Simulation summary

With HSE06, we obtain for Ag5Te2Cl (C2/m, #12) (on the lattice of Ag5Se2Cl) a calculated bandgap energy of 1.38 eV.

With HSE06, we obtain for Fe7InCN (F-43m, #216) a calculated bandgap energy of 0.00 eV.

With MVS, we obtain for TlAu2PO4 (I-42m) a calculated bandgap energy of 1.21 eV.

Calculations on Y3RhAgPdGa3 (P-6, #174) (-1.5% uniaxial strain along [11-20]) with HSE06 yield a calculated bandgap energy of 0.00 eV.

With HSE06, we obtain for Cu2CdSiTe3S (Pc, #7) a calculated bandgap energy of 1.36 eV.

With SCAN+rVV10, we obtain for CoI3 (C2/m, #12) (+1.6% uniaxial strain along [010], other dimensions held) a calculated bandgap energy of 0.99 eV.

With ωB97X, we obtain for Li2MgI4 (Cmmm) a calculated bandgap energy of 8.80 eV.

Calculations on indium monoselenide (InSe) (P41212, #92) with PBEsol+D3(BJ) yield a calculated bandgap energy of 1.45 eV. Experiment gives InSe (γ, R3m) a band gap of 1.25 eV (single crystal, 298 K, PL peak energy, exfoliated multilayer flake about 20 nm thick, photoluminescence).

Calculations on LaZr7Si8 (Cm) with PBEsol yield a calculated bandgap energy of 0.00 eV.

With LDA, we obtain for Zr3P4 (I-43d, #220) a calculated bandgap energy of 0.00 eV.

With HSE06, we obtain for PdSn3P4 (Fmm2, #42) a calculated bandgap energy of 0.00 eV.

Calculations on CdHg4Se5 (I-4) (-4.5% biaxial strain in the (001) plane) with HSE06 yield a calculated bandgap energy of 0.00 eV.

With PBEsol, we obtain for BiSbSe3 (Cm, #8) a calculated bandgap energy of 0.35 eV.

With LAK, we obtain for YGe2TaO8 (I-4m2, #119) (+4.5% uniaxial strain along [001]) a calculated bandgap energy of 3.86 eV.

Calculations on KFeO3 (Pm-3m, #221) (spins up-up-down) with HSE06 yield a calculated bandgap energy of 0.00 eV.

Calculations on HfZr3S6Se2 (P3m1) with optB88-vdW yield a calculated bandgap energy of 0.24 eV.

With PBEsol+SOC, we obtain for MnPd6In (P4/mmm) a calculated bandgap energy of 0.00 eV.

With r2SCAN+D4, we obtain for indium(III) nitride (InN) (+1.12% shear strain between [1-100] and [11-20]) (remark: doubtful: the gap is so narrow that the bands may be crossed or inverted) a calculated bandgap energy of 0.06 eV. When unstrained InN (P63mc) is measured, the band gap is 0.7 eV (approximate).

With LDA, we obtain for ordered CdGe0.5Si0.5N2 (I-42m, #121) (-1.5% biaxial strain in the (001) plane) a calculated bandgap energy of 0.50 eV.

With HSE06, we obtain for ordered CuCdS0.5Se1.5 (Cmmm, #65) (on the lattice of Cu2Ge2SSe3) a calculated bandgap energy of 0.00 eV.

With r2SCAN-L, we obtain for Pt4NiAl2Ru3 (Amm2, #38) a calculated bandgap energy of 0.00 eV.

Calculations on MgTaRh2 (Fm-3m, #225) with LDA (VWN) yield a calculated bandgap energy of 0.00 eV.

With evGW@r2SCAN, we obtain for wolframite indium niobate (+1.5% uniaxial strain along [010]) (remark: doubtful: the step to a band edge, which was taken from another method's bands, may not hold here) a calculated bandgap energy of 5.47 eV.

Calculations on MnFe2Si (P4/mmm, #123) (spins 120° spiral) with LDA yield a calculated bandgap energy of 0.00 eV.

With r2SCAN, we obtain for TiGeO4 (Cmmm, #65) (on the lattice of ZrGeO4) a calculated bandgap energy of 1.29 eV.

With PBEsol+DMFT, we obtain for CaPd4O8 (R-3m, #166) (-1.5% biaxial strain in the (0001) plane) a calculated bandgap energy of 0.84 eV.

With LDA, we obtain for AlSe2 (P1) a calculated bandgap energy of 0.92 eV.

Calculations on HfGa2-type TiAl2 (-0.75% biaxial strain in the (001) plane) with PBEsol yield a calculated bandgap energy of 0.00 eV.

With HISS, we obtain for CoPdAu2In (P3m1, #156) (+2% uniaxial strain along [0001]) a calculated bandgap energy of 0.00 eV.

With r2SCAN, we obtain for CaMnO2 (P4/mmm) (remark: not the ground state) a calculated bandgap energy of 0.00 eV.

With r2SCAN+rVV10, we obtain for CoNi3 (P-6m2) (+0.5% biaxial strain in the (0001) plane) a calculated bandgap energy of 0.00 eV.

Calculations on PdNb2S6 (C2/m, #12) (+2.4% biaxial strain in the (010) plane, other dimensions held) with r2SCAN yield a calculated bandgap energy of 0.00 eV.